DFT results

| crystal | symmetry | case | method | remark | result |
|---|---|---|---|---|---|
| Bi14O16(SeO4)5 | C2 | substitutional Sn impurity at the Bi site, 4c site (0.24, 0, 0.82), in equilibrium with the host's decomposition products | r2SCAN with HSE06 band edges | - | formation energy with Fermi level in mid gap 1.16 eV |
| Ba3Dy4O9 | R32 | O vacancy, site 9d at 0.56 0 0 | r2SCAN with HSE06 band edges | further charges may be stable; The perfect crystal gains by a distortion that a defect or a carrier set off in another calculation, so it is probably unstable at 0 K, and these numbers are for the undistorted form | unpaired electrons (charge +2) 0.00; unpaired electrons (charge +1) 1; unpaired electrons (charge 0) 0.00 |
| (210) perovskite SrFeO3 surface | - | outermost layer half a plane of SrO, subsurface FeO2 | DFT (r2SCAN) | - | surface energy 1.22 J/m2 |
| (103) BaMn2Bi2 surface | I4/mmm | outermost layer Mn, subsurface Bi, from the bulk band edges | hybrid DFT (HSE06) | - | ionization energy 3.89 eV |
| (100) ScNiB4 surface | Pbam | outermost layer B, subsurface ScNiB2 | DFT (r2SCAN) | - | work function 4.68 eV |
| (011) Ba3SiO surface | Imma | outermost layer half a plane of Ba, subsurface Si, from the bulk band edges | hybrid DFT (HSE06) | - | electron affinity 2.33 eV |
| LaB2C2 | P4/mbm | dilute Si impurity | DFT (r2SCAN) | it replaces B; with a chemical potential of -0.83 eV for the replaced atom | heat of solution from its element 1.11 eV |
| Hf2N2S | P-3m1 | substitutional P impurity at the S site, at the allowed chemical potentials that minimize its formation energy | r2SCAN with HSE06 band edges | - | formation energy with Fermi level in mid gap 0.41 eV |